Calculated properties

[MACE-MPA-0 (machine-learned potential)] Zn4Pd3Ir in P4/mmm, no. 123: bulk modulus = 143 GPa
[PET-OMat-S (machine-learned potential)] Cu6Ni4ZrHf in Immm, no. 71: bulk modulus = 151 GPa
[DFT-PBEsol] Y2SH4 in R-3m, no. 166: bulk modulus = 94 GPa
[DFT-PBEsol] TiMo5IrAg in Pmm2: bulk modulus = 249 GPa
[DFT-PBEsol] ZnIrMo2 in P4/mmm, no. 123: bulk modulus = 259 GPa
[DFT-PBEsol] ZrHf3 in Pmm2, no. 25: bulk modulus = 110 GPa
[HSE12] In2HgTe2Se2 in P2, no. 3: bulk modulus = 31 GPa
[SevenNet-0 (machine-learned potential)] PtRh2Co in I-4m2, no. 119: bulk modulus = 249 GPa